DFT results

| Compound | Symmetry | Case | Theory | Remark | Result | observed |
|---|---|---|---|---|---|---|
| orthorhombic CdHg$_{4}$Te$_{8}$Zn$_{3}$ | No. 35 | neutral native mercury interstitial, supercell of 32 atoms | r2SCAN | doubtful | net spin moment of the cell 0.250 μB; largest spin moment on one atom 0.071 μB | - |
| TiRh4Zn2Ge | P4/mmm | neutral Zn vacancy (site 1 of 2), 32-atom cell, from the pure elements | PET-OMAD-S (machine-learned potential) | - | formation energy 0.97 eV | - |
| CdSnO3 | Pnma | - | r2SCAN | - | formation energy -1.66 eV/atom | - |
| hexagonal Pd$_{2}$SbZr | No. 194 | - | r2SCAN+SOC | - | density of states within about 0.4 eV of the Fermi level 0.516 states/eV per atom | - |
| cubic Al$_{7}$Au | No. 225 | neutral interstitial carbon atom, 64-atom supercell, Au-rich conditions | LDA | doubtful: it includes the strain energy of another functional's geometry | formation energy 1.06 eV | - |
| monoclinic AsGaIn$_{2}$P$_{2}$ | No. 8 | antimony at the phosphorus position (site 2 of 4), sublattice concentration 1/12 | vdW-DF-cx | doubtful: it includes the strain energy of another functional's geometry | substitution energy 0.74 eV | - |
| orthorhombic Mo$_{4}$NbW | No. 35 | - | PBEsol | - | volume 15.7 Å³/atom | - |
| triclinic Cl$_{2}$Hg$_{3}$P$_{2}$ | No. 2 | - | rev-vdW-DF2 | - | volume 26.9 Å³/atom | - |
| In5AlP5As | Cm | neutral Al-on-In antisite (site 5 of 5), 36-atom cell | LDA | - | calculated widest gap near the Fermi level 0.754 eV; calculated gap between filled and empty levels 0.754 eV | - |
| orthorhombic MgO$_{3}$Si | No. 44 | neutral magnesium on the silicon site (site 1 of 2), supercell of 30 atoms | r2SCAN | - | calculated widest gap near the Fermi level 5.467 eV; calculated gap between filled and empty levels 0.000 eV | undoped MgO3Si (enstatite, Pbca): band gap 8.8 eV (300 K, normal-incidence specular reflectance) |
| HgAl2SnO6 | R-3 | - | PBEsol | - | volume 12.6 Å³/atom | - |
| BaNb2O6 | Pbam | - | HSEsol | doubtful | hole mass (harmonic mean over directions) 1.759 m_e | - |
| tetragonal Ca$_{4}$In$_{5}$Y | No. 123 | - | HISS | - | density of states within about 0.2 eV of the Fermi level 0.360 states/eV per atom | - |
| tetragonal O$_{6}$ScTaZr(100) slab | No. 102 | film thickness 4.8 Å | WC | - | calculated smallest direct gap 3.910 eV | - |
| rhombohedral AuBa$_{6}$Pd$_{2}$Rh | No. 146 | - | r2SCAN | - | lattice constant a 7.932 Å; lattice constant c 21.54 Å | - |
| tetragonal ordered Ta$_{0.75}$Nb$_{0.25}$Mo | No. 123 | hafnium at the niobium position, sublattice concentration 1/4 | r2SCAN | - | density of states within about 0.4 eV of the Fermi level 0.774 states/eV per atom | - |